Calculated properties

crystal; space group; case; method; remark; result
AlTaCSi; No. 160; -; r²SCAN; -; "D(E) averaged from about 0.2 eV below to about 0.2 eV above E_F 0.244 states/eV per atom; avg. Fermi velocity v_F 6.762 10⁵ m/s"
SnGeSeTe; No. 160; +3% biaxial strain parallel to (0001); GGA-PBEsol; -; "strain-induced change in total energy 11.96 meV atom⁻¹; ⟨σ_∥⟩ (tension positive) 2.414 GPa"
HfTa2TiSi4; No. 47; pressurized to 15 GPa; GGA-PBEsol; -; V/N 14.3 Å³/atom
WMoN2; No. 25; -; GGA-PBEsol; -; V/N 10.1 Å³/atom
CTe3S; No. 8; -; MS2; -; D(E) averaged from about 0.2 eV below to about 0.2 eV above E_F 0.235 states/eV per atom
Mn3SO6; No. 146; -; PBE+U; -; magnetization M 0.50 μB/atom
InGaS2; No. 160; constrained to the InGaSe2 lattice; HSE06@PBE; -; calculated minimum direct band gap 1.000 eV
SrCaCu2O4; No. 123; -; SevenNet-l3i5 (machine-learned potential); -; lowest zone-center optical phonon frequency (negative if imaginary) 105.3 cm⁻¹
FeCoNi2B2; No. 42; under uniaxial strain of +2.4% in the [010] direction; GGA-PBEsol; -; "length of lattice vector a 4.121 Å; b-axis lattice constant 7.207 Å; c 6.938 Å; density ρ 8.180 g/cm^3; mean nearest-neighbor separation 2.106 Å; shortest Co–X distance (X in the first shell) 2.149 Å"
SnC3; No. 115; -; HSE06@PBE; -; calculated bandgap energy 1.04 eV
AlTaO4; No. 13; -; GGA-PBE; -; average distance from the Al site to its 8 nearest neighbors 2.199 Å
NbCrN2; P-6m2; -; LAK; -; magnetization M 0.25 μB/atom
LiNbO3; No. 12; +1% biaxial strain parallel to (001); GGA-PBEsol; -; "maximum first-shell O–neighbour separation r_max 2.081 Å; relative change in the (001) interplanar spacing 0.447 %"
LaScTa2O8; No. 8; under uniaxial strain of -2% in the [100] direction; GGA-PBEsol; doubtful; electron effective mass m* 1.53 mₑ
Ti4CN3; No. 12; under uniaxial strain of +1.6% in the [100] direction; optB88-vdW; -; D(E) averaged from about 0.2 eV below to about 0.2 eV above E_F 0.372 states/eV per atom
InAlSb2; No. 160; -; MACE-MPA-0 (machine-learned potential); without LO-TO splitting; highest optical phonon frequency at Γ 289 cm⁻¹
SnGeSi4; No. 156; uniaxial ε_[1-100] = +1.5%, ε_⊥ = 0; MACE-MPA-0 (machine-learned potential); -; "strain-induced change in total energy 1.971 meV atom⁻¹; uniaxial stress (tension positive) 1.795 GPa"
ZrGeTe; No. 129; -; r2SCAN+rVV10; without LO-TO splitting; highest optical phonon frequency at Γ 239 cm⁻¹
Ti3NiSi4; No. 6; -; r²SCAN; doubtful: it includes the strain energy of another functional's geometry; enthalpy of formation -0.54 eV/atom
FeNi2TeO6; No. 146; +1% biaxial strain parallel to (0001); GGA-PBE; not the ground state; ⟨σ_∥⟩ (tension positive) 2.908 GPa
Cs2FCl; R-3m; +2.4% biaxial strain in the (0001) plane, other dimensions held; PBE+D3; -; "strain-induced change in total energy 3.885 meV atom⁻¹; ⟨σ_∥⟩ (tension positive) 0.683 GPa"
CaCdHg6S8; No. 111; -; MACE-MPA-0 (machine-learned potential); -; bulk modulus B 46 GPa
BiInBr6; -; ultrathin sheet, biaxial strain ε_∥ = +2.4%; HSE; -; calculated minimum direct band gap 4.107 eV
NbMoSe4; -; ultrathin sheet, biaxial strain ε_∥ = -0.8%; GFN1-xTB (tight binding); -; "D(E) averaged from about 0.2 eV below to about 0.2 eV above E_F 0.699 states/eV per atom; strain-induced change in total energy 0.855 meV atom⁻¹; average in-plane stress (tensile positive) -0.628 N/m"
RuNbO4; No. 65; +2.4% biaxial strain parallel to (001); MACE-MPA-0 (machine-learned potential); -; "strain-induced change in total energy 9.121 meV atom⁻¹; ⟨σ_∥⟩ (tension positive) 5.162 GPa"
Cu2NiSn; No. 38; -1% biaxial strain parallel to (001); GGA-PBEsol; -; "maximum first-shell Sn–neighbour separation r_max 2.714 Å; relative change in the (001) interplanar spacing 1.167 %"
Cd2MgS3; No. 156; +3.6% biaxial strain parallel to (0001); PET-OMat-S (machine-learned potential); -; V/N 26.2 Å³/atom
NaSn3; Pm-3m; -; AM05; without LO-TO splitting; highest optical phonon frequency at Γ 172 cm⁻¹
Ga2AlAs3; P3m1; -; GGA-PBE; -; "G_VRH 40.47 GPa; Young's modulus (Voigt–Reuss–Hill average) 100.1 GPa; elastic stiffness coefficient c11 124.4 GPa; elastic stiffness coefficient c12 36.85 GPa; elastic stiffness coefficient c13 28.91 GPa"
HfSi3C2Ge2; No. 156; pressurized to 3 GPa; GGA-PBEsol; -; calculated bandgap energy 0.00 eV
In4P3As; No. 166; -2.4% biaxial strain parallel to (10-10); r²SCAN; -; calculated bandgap energy 0.00 eV
Pd3Ir3GeSi2; No. 174; -; LDA; -; D(E) averaged from about 0.2 eV below to about 0.2 eV above E_F 0.662 states/eV per atom